First-principles data

Formula, Symmetry, Functional, Result
BaBeCl4, "P21/m, monoclinic", r2SCAN+rVV10 shifted to the HSE06 gap, refractive index in the long-wavelength limit 1.67; electronic part of the relative permittivity (εel) 2.81; real part of the complex refractive index at 589 nm 1.69; long-wavelength refractive-index anisotropy 0.028; double refraction for 589 nm light 0.029; Abbe number Vd 51
LaCr(PO4)2, "P-3, trigonal", r2SCAN+U shifted to the HSE06 gap, refractive index in the long-wavelength limit 1.80; electronic part of the relative permittivity (εel) 3.23; real part of the complex refractive index at 589 nm 1.82; long-wavelength refractive-index anisotropy 0.024; double refraction for 589 nm light 0.025; Abbe number Vd 51
Suzuki-type Na6MnCl8, -, r2SCAN+U shifted to the HSE06 gap, refractive index in the long-wavelength limit 1.61; electronic part of the relative permittivity (εel) 2.59; real part of the complex refractive index at 589 nm 1.63; Abbe number Vd 46; direct absorption edge (α = 1 μm⁻¹) 6.11 eV; theoretical onset–gap separation (E_onset − E_gap) 0.66 eV
Ca2CrO4, "C2, monoclinic", r2SCAN+U shifted to the HSE06 gap, refractive index in the long-wavelength limit 2.20; electronic part of the relative permittivity (εel) 4.86; real part of the complex refractive index at 589 nm 2.38; long-wavelength refractive-index anisotropy 0.109; double refraction for 589 nm light 0.230; direct absorption edge (α = 1 μm⁻¹) 2.61 eV